Computed values

NaBa6Sc in P-6m2, neutral Sc-on-Ba antisite (site 2 of 2), 24-atom cell
functional: GGA-PBE
average outward relaxation of the first-neighbor shell around the defect: -0.189 Å
largest host-atom relaxation distance: 0.298 Å

Pb2TiSnO6 in Pmm2, neutral O vacancy (site 1 of 5), 30-atom cell
functional: GGA-PBE
average outward relaxation of the first-neighbor shell around the defect: 0.210 Å
largest host-atom relaxation distance: 0.312 Å

Mg$_5$ZnO$_6$ in Amm2, no. 38, neutral missing oxygen atom ($\mathrm{v_{O}}$) (site 5 of 6), cell size N$_{atoms}$ = 48
functional: GGA-PBEsol
average outward relaxation of the first-neighbor shell around the defect: -0.019 Å
largest host-atom relaxation distance: 0.293 Å

HfZrTi$_2$O$_8$ in P2, no. 3, neutral hafnium-on-titanium antisite defect ($\mathrm{Hf_{Ti}}$) (site 1 of 2), cell size N$_{atoms}$ = 24
functional: r²SCAN
average outward relaxation of the first-neighbor shell around the defect: 0.073 Å
largest host-atom relaxation distance: 0.136 Å

WRu$_3$O$_8$ in Pmmm, no. 47, neutral missing oxygen atom ($\mathrm{v_{O}}$) (site 4 of 4), cell size N$_{atoms}$ = 24
functional: r²SCAN
average outward relaxation of the first-neighbor shell around the defect: -0.197 Å

Fe3P in I-4, neutral P-on-Fe antisite (next to 12 Fe and 2 P), 32-atom cell
functional: GGA-PBEsol
average outward relaxation of the first-neighbor shell around the defect: 0.013 Å
largest host-atom relaxation distance: 0.175 Å

W$_3$MoSi$_8$ in Cmmm, no. 65, neutral missing tungsten atom ($\mathrm{v_{W}}$) (site 2 of 2), cell size N$_{atoms}$ = 36
functional: r²SCAN
average outward relaxation of the first-neighbor shell around the defect: -0.041 Å
largest host-atom relaxation distance: 0.075 Å

Li3Mg3Hg2 in P-6m2, neutral Li-on-Mg antisite, 24-atom cell
functional: GGA-PBEsol
average outward relaxation of the first-neighbor shell around the defect: -0.030 Å
largest host-atom relaxation distance: 0.074 Å

TlI (thallium iodide) in I4/mmm, no. 139, neutral missing iodine atom ($\mathrm{v_{I}}$), biaxially strained by +1% in the (001) plane, cell of 32 atoms
functional: GGA-PBE
average outward relaxation of the first-neighbor shell around the defect: 0.112 Å
largest host-atom relaxation distance: 0.121 Å

SiGe in P3m1, neutral Ge-on-Si antisite, 36-atom cell
functional: LDA
average outward relaxation of the first-neighbor shell around the defect: 0.036 Å
largest host-atom relaxation distance: 0.042 Å

ScIn$_3$AlN$_5$ in R3m, no. 160, neutral missing nitrogen atom ($\mathrm{v_{N}}$) (site 1 of 5), cell size N$_{atoms}$ = 30
functional: r²SCAN
average outward relaxation of the first-neighbor shell around the defect: 0.021 Å
largest host-atom relaxation distance: 0.044 Å

Ti2Ru3RhAl2 in I-4m2, neutral Rh vacancy, 32-atom cell
functional: GGA-PBE
average outward relaxation of the first-neighbor shell around the defect: -0.027 Å
largest host-atom relaxation distance: 0.068 Å

Eu$_2$GaAl$_3$ in R-3m, no. 166, neutral gallium-on-aluminum antisite defect ($\mathrm{Ga_{Al}}$), cell size N$_{atoms}$ = 24
functional: GGA-PBEsol
average outward relaxation of the first-neighbor shell around the defect: 0.010 Å
largest host-atom relaxation distance: 0.029 Å

In2GaAl3N6 in P3m1, neutral In-on-Al antisite (site 2 of 3), 36-atom cell
functional: GGA-PBE
average outward relaxation of the first-neighbor shell around the defect: 0.207 Å
largest host-atom relaxation distance: 0.233 Å

Zn2SSe in P-4m2, neutral Se vacancy, 32-atom cell
functional: GGA-PBEsol
average outward relaxation of the first-neighbor shell around the defect: -0.202 Å
largest host-atom relaxation distance: 0.685 Å

Mg2SnSiN4 in I-4, neutral Mg vacancy (site 2 of 2), 32-atom cell
functional: LDA
average outward relaxation of the first-neighbor shell around the defect: 0.179 Å
largest host-atom relaxation distance: 0.180 Å